DFT results

Ba2TiRuO6 (Amm2), +1.5% biaxial strain in the (001) plane / PBE (remark: doubtful) / net magnetization 0.07 μB per atom
rhombohedral ordered Cd0.2Hg0.2Zn0.6S (R3m, no. 160), +0.8% biaxial strain parallel to (0001) / WC / mh* (harmonic average over directions) 0.348 m₀ / strain energy 0.948 meV per atom / mean biaxial stress (tension positive) 0.875 GPa
tetragonal ordered PbZr0.5Ti0.5O3 (P4/mmm, no. 123) / SevenNet-0 (machine-learned potential) / lowest ω_opt(Γ) (< 0 if imaginary) -223.8 cm-1
tetragonal Cd2SO (P4/mmm, no. 123), +0.5% biaxial strain parallel to (110) / r2SCAN / (110) out-of-plane strain -0.448 %
tetragonal W3Ge2Si4 (I4/mmm, no. 139) / PBEsol / mean atomic volume 13.9 A^3/atom
trigonal TiTa2Nb3N6 (P3m1, no. 156), -0.8% biaxial strain parallel to (0001) / r2SCAN / (0001) out-of-plane strain 0.265 %
nordenskiöldine (CaB2SnO6), at a pressure of 8 GPa / PBE / cell parameter a 4.852 Å / c-axis length 15.70 Å / mass density 4.301 g/cm^3 / mean nearest-neighbour distance 1.540 Å / distance from calcium to the closest atom in its first coordination shell 2.322 Å / longest Ca–X distance (X = first-shell neighbor) 2.322 Å [observed: CaB2SnO6 (R-3) at ambient pressure: a = 4.86, c = 15.95 Å; CaB2SnO6 (nordenskiöldine, R-3) at ambient pressure: density = 4.2 g/cm³]
orthorhombic W2In2GaC (Amm2, no. 38) / PBEsol / mean atomic volume 17.2 A^3/atom
CdS (P63mc) / PBEsol / theoretical E_gap 0.92 eV [observed: CdS (hexagonal (greenockite)): band gap = 2.42 eV (direct)]
tetragonal CrMnTe2 (P4/mmm, no. 123) / PBE / E_form -0.02 eV per atom
rhombohedral NiFe (R-3m, no. 166), +1.5% biaxial strain parallel to (0001) / PBEsol / (0001) out-of-plane strain -0.757 %
zincblende boron phosphide / PBE0 / theoretical E_gap 2.82 eV [observed: band gap = 2.0 eV (298 K)]
rhombohedral AlGaO3 (R32, no. 155) / MACE-MPA-0 (machine-learned potential) / E_form -2.57 eV per atom
α-gallium nitride, uniaxial ε_[1-100] = +2%, ε⊥ = 0 / PET-OMat-S (machine-learned potential) / strain energy 4.890 meV per atom / σ_uniaxial (tensile > 0) 6.537 GPa
orthorhombic AuSn8Sb (C222, no. 21), -0.75% biaxial strain parallel to (001) / PBE / cell parameter a 6.618 Å / unit cell dimension b 12.41 Å / c-axis length 6.849 Å / mass density 7.486 g/cm^3 / mean nearest-neighbour distance 2.945 Å / distance from gold to the closest atom in its first coordination shell 2.912 Å
InGaPAs (P3m1), +5.4% shear strain between [1-100] and [11-20] / PET-OMAD-S (machine-learned potential) / strain energy 6.255 meV per atom / shear stress τ 1.544 GPa